DFT results

According to TPSS, Pd8Al15Co (F-43m) has an electronic density of states near the Fermi level (within about 0.4 eV) of 0.468 states/eV per atom, a spin polarisation near the Fermi level of -16.25 % and a largest on-site spin moment of 1.412 μ_B.
At the TM level, a neutral H interstitial in Sc5Ir3 (P-1) (32-atom cell) shows an electronic density of states near the Fermi level (within about 0.4 eV) of 0.699 states/eV per atom.
According to DFT (r2SCAN), a neutral Ir antisite on the Pd site (Ir_Pd) in IrRhPd (P-3m1) (cell size N_atoms = 54) has an electronic density of states near the Fermi level (within about 0.4 eV) of 1.205 states/eV per atom.
According to DFT (r2SCAN), an O-on-C substitution (O_C) in Sc5C (R-3m) (site fraction 1/4) has an electronic density of states near the Fermi level (within about 0.4 eV) of 1.208 states/eV per atom.